Compound, Space group, Theory, Vibrational Helmholtz energy A_vib at 50 K [meV atom⁻¹], Vibrational Helmholtz energy A_vib at 100 K [meV atom⁻¹], Vibrational Helmholtz energy A_vib at 200 K [meV atom⁻¹], Vibrational Helmholtz energy A_vib at 298 K [meV atom⁻¹], Vibrational Helmholtz energy A_vib at 600 K [meV atom⁻¹], Vibrational Helmholtz energy A_vib at 1000 K [meV atom⁻¹]
CaYP7O20, "C2/c, #15", r2SCAN, 98, 96, 88, 73, -2, -152
Ba2NdRuO6, "C2/m, #12", r2SCAN, 51, 48, 34, 11, -99, -301